Calculated properties

With r2SCAN+rVV10, we obtain for Li$_2$ZrBr$_6$ (lithium zirconium bromide) in P$\bar{3}$1m, trigonal a formation energy of -1.67 eV/atom.

With DFT (r2SCAN), we obtain for Fe2CoAl in Immm a formation energy of -0.24 eV/atom.

Calculations on Rh5Sn in Cmmm with DFT (r2SCAN) yield a formation energy of -0.15 eV/atom.

Calculations on CdAg$_2$SiS$_4$ in I$\bar{4}$2m, tetragonal with HSEsol yield a formation energy of -0.56 eV/atom.

Calculations on K$_2$Fe$_4$O$_7$ (potassium iron oxide) in P$\bar{3}$1m, trigonal with r2SCAN+U yield a formation energy of -1.77 eV/atom.

With r2SCAN+rVV10, we obtain for La$_9$InTe$_{14}$ (lanthanum indium telluride) in P1, triclinic a formation energy of -1.71 eV/atom.

Calculations on Lu$_2$CoGa$_4$Ge$_2$ (lutetium cobalt gallium germanide) in I4/mmm, tetragonal with DFT (r2SCAN) yield a formation energy of -0.53 eV/atom.

With DFT (r2SCAN), we obtain for MgZnSnO$_4$ (magnesium zinc tin oxide) in Imma, orthorhombic a formation energy of -2.14 eV/atom.

Calculations on intermetallic Nd$_5$Ni$_6$In$_{11}$ in Cmmm, orthorhombic with DFT (r2SCAN) yield a formation energy of -0.50 eV/atom.

With DFT (r2SCAN), we obtain for Zr$_{32}$N$_{31}$ (zirconium nitride) in Pm$\bar{3}$m, cubic (no spin) a formation energy of -1.91 eV/atom.

Calculations on matlockite-type SrClF in P4/nmm with hybrid DFT (HSE06) yield a formation energy of -3.41 eV/atom.

Calculations on Cr3RhN in Pm-3m (no spin) with DFT (r2SCAN) yield a formation energy of -0.08 eV/atom.

With DFT (r2SCAN), we obtain for SrPt$_2$As$_2$ (strontium platinum arsenide) in P2$_1$/c, monoclinic a formation energy of -0.85 eV/atom.

With DFT (PBEsol), we obtain for intermetallic Sc$_3$Mg$_4$Al in P4mm, tetragonal a formation energy of -0.14 eV/atom.

With r2SCAN+rVV10, we obtain for Na$_6$ZnS$_4$ (sodium zinc sulfide) in P6$_3$mc, hexagonal a formation energy of -1.25 eV/atom.

With DFT (r2SCAN), we obtain for Ac2Ir3Sn5 in Ibam a formation energy of -0.65 eV/atom.